Computed values

Task: estimate the r2SCAN meta-GGA result for wurtzite GaN doped with 16.7% La on the cation sites (zero external stress, random alloy modelled by one Ga40La8N48 SQS, no domain walls) (remark: the same calculation in r2SCAN+rVV10 missed its lab check).
Answer: piezoelectric constant d33 4.8 pm/V, piezoelectric constant d31 -2.5 pm/V, piezoelectric constant d15 -6.5 pm/V and piezoelectric constant d33,f of a clamped film (along c) 2.98 pm/V

Q: What does r2SCAN+rVV10 give for Mg-W co-doped wurtzite GaN with 25% Mg and 8.33% W on the cation sites (zero external stress, random alloy modelled by one Ga32Mg12W4N48 SQS, no domain walls) (remark: this method missed its lab check)?
A: The piezoelectric constant d33 is 5.3 pm/V, the piezoelectric constant d31 is -2.2 pm/V, the piezoelectric constant d15 is -3.5 pm/V and the piezoelectric constant d33,f of a clamped film (along c) is 3.76 pm/V.

Q: What does HSE06 hybrid DFT give for polar orthorhombic (Pca21) ZrO2 with V on 12.5% of the cation sites and compensating vacancies on 3.12% of the cation sites (stress-free, one quasi-random Zr27V4O64 cell, single domain, axis 1 the long one and 3 along the polarization as counted from fluorite) (remark: not checked against measurements; the polar phase is strongly distorted; uncertain, as one strain is very soft)?
A: The piezoelectric constant d33 is -3.6 pm/V, the piezoelectric constant d31 is -1.4 pm/V, the piezoelectric constant d32 is -12.4 pm/V, the piezoelectric constant d15 is -10.6 pm/V and the piezoelectric constant d24 is 14.0 pm/V.

Q: What does DFT-LDA give for wurtzite GaN with Ca on 12.5% of the cation sites and Zr on 12.5% of the cation sites (stress-free, one quasi-random Ga36Ca6Zr6N48 cell, single domain) (remark: the same calculation in r2SCAN+rVV10 missed its lab check)?
A: The piezoelectric constant d33 is 10.5 pm/V, the piezoelectric constant d31 is -4.3 pm/V, the piezoelectric constant d15 is -4.2 pm/V and the piezoelectric constant d33,f of a clamped film (along c) is 6.38 pm/V.

Q: What does DFT-LDA give for wurtzite Al0.83Sc0.17N doped with 16.7% Gd on the cation sites (zero external stress, random alloy modelled by one Al32Sc8Gd8N48 SQS, no domain walls) (remark: the same calculation in r2SCAN+rVV10 missed its lab check)?
A: The piezoelectric constant d33 is 20.0 pm/V, the piezoelectric constant d31 is -8.0 pm/V, the piezoelectric constant d15 is -4.6 pm/V and the piezoelectric constant d33,f of a clamped film (along c) is 10.55 pm/V.

Q: What does r2SCAN meta-GGA give for Pca2₁ HfO2 with 3.12% Mg on cation sites, compensated by vacancies on 1.56% of O sites (zero stress, single Hf31MgO63 SQS, single domain, axis 1 ∥ long axis, axis 3 ∥ P (fluorite reference)) (remark: not checked against measurements)?
A: The piezoelectric constant d33 is -1.3 pm/V, the piezoelectric constant d31 is -3.6 pm/V, the piezoelectric constant d32 is -1.9 pm/V, the piezoelectric constant d15 is -3.5 pm/V, the piezoelectric constant d24 is 6.6 pm/V and the piezoelectric constant d33,f of a clamped film (along c) is -2.87 pm/V.

Task: estimate the r2SCAN meta-GGA result for the polar Pca2₁ phase of ZrO2 with 3.12 cat.% Gd and 3.12 cat.% Ta (zero stress, single Zr30GdTaO64 SQS, single domain, axis 1 ∥ long axis, axis 3 ∥ P (fluorite reference)) (remark: not checked against measurements).
Answer: piezoelectric constant d33 -2.0 pm/V, piezoelectric constant d31 -4.5 pm/V, piezoelectric constant d32 -2.8 pm/V, piezoelectric constant d15 -3.9 pm/V, piezoelectric constant d24 9.0 pm/V and piezoelectric constant d33,f of a clamped film (along c) -4.19 pm/V

Task: estimate the r2SCAN meta-GGA result for charge-compensated La/Sc co-doped polar orthorhombic Hf0.5Zr0.5O2 (Pca2_1) with La on 3.12% and Sc on 3.12% of cation sites and vacancies on 1.56% of O sites (zero stress, single Hf15Zr15LaScO63 SQS, single domain, axis 1 ∥ long axis, axis 3 ∥ P (fluorite reference)) (remark: not checked against measurements).
Answer: piezoelectric constant d33 -1.8 pm/V, piezoelectric constant d31 -3.2 pm/V, piezoelectric constant d32 -2.9 pm/V, piezoelectric constant d15 -3.6 pm/V, piezoelectric constant d24 6.9 pm/V and piezoelectric constant d33,f of a clamped film (along c) -3.62 pm/V

Q: What does DFT-LDA give for wurtzite Al0.75Sc0.25N doped with 8.33% Y on the cation sites (zero external stress, random alloy modelled by one Al32Sc12Y4N48 SQS, no domain walls) (remark: the same calculation in r2SCAN+rVV10 missed its lab check)?
A: The piezoelectric constant d33 is 24.8 pm/V, the piezoelectric constant d31 is -9.3 pm/V, the piezoelectric constant d15 is -3.5 pm/V and the piezoelectric constant d33,f of a clamped film (along c) is 12.72 pm/V.

Q: What does HSE06 hybrid DFT give for wurtzite GaN with Li on 8.33% of the cation sites and Ta on 8.33% of the cation sites (stress-free, one quasi-random Ga40Li4Ta4N48 cell, single domain) (remark: the same calculation in r2SCAN+rVV10 missed its lab check)?
A: The piezoelectric constant d33 is 3.8 pm/V, the piezoelectric constant d31 is -1.7 pm/V, the piezoelectric constant d15 is -2.4 pm/V and the piezoelectric constant d33,f of a clamped film (along c) is 2.70 pm/V.

Q: What does DFT (PBEsol) give for polar orthorhombic (Pca21) Hf0.5Zr0.5O2 with Lu on 3.12% of the cation sites and Ta on 3.12% of the cation sites (stress-free, one quasi-random Hf15Zr15LuTaO64 cell, single domain, axis 1 the long one and 3 along the polarization as counted from fluorite) (remark: not checked against measurements)?
A: The piezoelectric constant d33 is -2.2 pm/V, the piezoelectric constant d31 is -2.8 pm/V, the piezoelectric constant d32 is -2.3 pm/V, the piezoelectric constant d15 is -2.9 pm/V, the piezoelectric constant d24 is 8.5 pm/V and the piezoelectric constant d33,f of a clamped film (along c) is -3.86 pm/V.

Task: estimate the DFT (PBEsol) result for polar orthorhombic (Pca21) Hf0.5Zr0.5O2 with Ge on 3.12% of the cation sites and Ti on 3.12% of the cation sites (stress-free, one quasi-random Hf15Zr15GeTiO64 cell, single domain, axis 1 the long one and 3 along the polarization as counted from fluorite) (remark: not checked against measurements).
Answer: piezoelectric constant d33 -2.4 pm/V, piezoelectric constant d31 -6.2 pm/V, piezoelectric constant d32 -2.5 pm/V, piezoelectric constant d15 -6.3 pm/V, piezoelectric constant d24 10.4 pm/V and piezoelectric constant d33,f of a clamped film (along c) -4.76 pm/V

Q: What does r2SCAN+rVV10 give for polar orthorhombic Hf0.5Zr0.5O2 (Pca2₁) with N on 3.12% of anion sites, charge-compensated by vacancies on 1.56% of O sites (zero stress, single Hf16Zr16O61N2 SQS, single domain, axis 1 ∥ long axis, axis 3 ∥ P (fluorite reference)) (remark: not checked against measurements)?
A: The piezoelectric constant d33 is -1.5 pm/V, the piezoelectric constant d31 is -1.9 pm/V, the piezoelectric constant d32 is -2.4 pm/V, the piezoelectric constant d15 is -1.9 pm/V, the piezoelectric constant d24 is 7.5 pm/V and the piezoelectric constant d33,f of a clamped film (along c) is -2.88 pm/V.

Task: estimate the DFT (PBEsol) result for polar orthorhombic (Pca21) Hf0.5Zr0.5O2 with Y on 6.25% of the cation sites, Ce on 3.12% of the cation sites and compensating vacancies on 1.56% of the O sites (stress-free, one quasi-random Zr15Hf14Y2CeO63 cell, single domain, axis 1 the long one and 3 along the polarization as counted from fluorite) (remark: not checked against measurements).
Answer: piezoelectric constant d33 -2.2 pm/V, piezoelectric constant d31 -1.2 pm/V, piezoelectric constant d32 -2.8 pm/V, piezoelectric constant d15 -1.6 pm/V, piezoelectric constant d24 9.0 pm/V and piezoelectric constant d33,f of a clamped film (along c) -3.57 pm/V

Task: estimate the HSE06 hybrid DFT result for polar orthorhombic (Pca21) ZrO2 with Gd on 12.5% of the cation sites, Ti on 6.25% of the cation sites and compensating vacancies on 3.12% of the O sites (stress-free, one quasi-random Zr26Gd4Ti2O62 cell, single domain, axis 1 the long one and 3 along the polarization as counted from fluorite) (remark: not checked against measurements; the polar phase is strongly distorted).
Answer: piezoelectric constant d33 -0.7 pm/V, piezoelectric constant d31 -1.8 pm/V, piezoelectric constant d32 -0.6 pm/V, piezoelectric constant d15 0.5 pm/V, piezoelectric constant d24 10.0 pm/V and piezoelectric constant d33,f of a clamped film (along c) -1.41 pm/V

Task: estimate the r2SCAN+rVV10 result for Pca2₁ ZrO2 with 6.25% Fe on cation sites, compensated by vacancies on 1.56% of O sites (zero stress, single Zr30Fe2O63 SQS, single domain, axis 1 ∥ long axis, axis 3 ∥ P (fluorite reference)) (remark: not checked against measurements).
Answer: piezoelectric constant d33 -1.6 pm/V, piezoelectric constant d31 -2.1 pm/V, piezoelectric constant d32 -3.6 pm/V, piezoelectric constant d15 -2.5 pm/V, piezoelectric constant d24 11.1 pm/V and piezoelectric constant d33,f of a clamped film (along c) -3.45 pm/V